First-principles data

At the r2SCAN level, Sc$_5$CS$_5$ (C2/m) shows a unscreened plasma energy of free electrons of 2.95 eV, a least unscreened plasma energy over polarisations of 2.67 eV, a lowest plasmon of 1.15 eV, a width of clear window above plasmon of 0.65 eV, a sunlight absorbed by an opaque piece of 70 % and a daylight through a 10 nm film of 57 %.

At the r2SCAN level, CaSi$_2$ (P4$_3$32) shows a unscreened plasma energy of free electrons of 1.77 eV, a lowest plasmon of 14.45 eV, a sunlight absorbed by an opaque piece of 53 %, a daylight through a 10 nm film of 19 % and a mean interband ε2 from 800 to 2500 nm of 6.8.